First-principles data

CuLuTe2 [P3m1], temperature: 600, doping: 20 / a constant relaxation time in r2SCAN with spin-orbit coupling / Seebeck coefficient with 10²⁰ electrons per cm³ at 600 K from the bands alone: -308 μV/K / Seebeck coefficient with 10²⁰ holes per cm³ at 600 K from the bands alone: 137 μV/K
ScNaS2 [R-3m], (10-14) face / G0W0 from r2SCAN, with the vacuum from r2SCAN / ionisation energy by G0W0: 6.31 eV / electron affinity by G0W0: 2.86 eV
TcTi2 [I4/mmm] / r²SCAN / resistivity at 300 K of a square wire 8 nm wide in r2SCAN: 53.7 μΩ cm
YBa2Cl7 [P21/c] / r2SCAN+rVV10 / volume: 27.5 Å³/atom